compound; symmetry; system; theory; result
tetragonal Li2BaAs2(100) surface; I4/mmm; 6.7 Å film; DFT-PBEsol; electron affinity χ 2.7 eV
tetragonal Ba3Mg2Zn(110) surface; P4/mmm; 11.6 Å film; MACE-MPA-0 (machine-learned potential); γ_surf 0.3 J/m^2
tetragonal Ba2AuO4; I4/mmm; -; MACE-MPA-0 (machine-learned potential); bulk modulus 70 GPa
trigonal Pd2CuIn(11-20) surface; P3m1; 4.4 Å film; DFT-r2SCAN; WF 4.4 eV
orthorhombic Pt4NiCu11; Fmmm; -; DFT-PBEsol; average DOS within approximately ±0.4 eV of the Fermi level 0.670 states/eV per atom
tetragonal HfGeO4; I41/amd; -; HSE12s; average electron effective mass 0.46 m₀
tetragonal CaHf4Zn5(110) surface; P4/mmm; 4.7 Å film; HSEsol; average DOS within approximately ±0.2 eV of the Fermi level 0.704 states/eV per atom
tetragonal Ca2IrSn8; P4/mmm; neutral Sn vacancy defect (site 1 of 3), 33-atom cell, from the pure elements; PET-OMat-S (machine-learned potential); ΔE_f 0.5 eV
rhombohedral KScSe2(11-20) surface; R3m; 13.8 Å film; DFT-PBEsol; γ_surf 0.5 J/m^2
Mg2Eu; P63/mmc; (10-10) surface, 5.4 Å film; DFT-PBEsol; "⟨d_NN⟩ 3.187 Å; height difference between the highest and lowest nuclei in the film 3.777 Å; shortest nearest-neighbor distance 3.005 Å"
monoclinic Mg3ZnAl(110) surface; C2/m; 16.7 Å film; DFT-r2SCAN; "⟨d_NN⟩ 2.778 Å; height difference between the highest and lowest nuclei in the film 16.11 Å; shortest nearest-neighbor distance 2.575 Å"
orthorhombic In2AlBP4; Amm2; -; DFT-HSE06; "calculated largest gap near E_F 0.993 eV; calculated E_LUMO − E_HOMO 0.993 eV"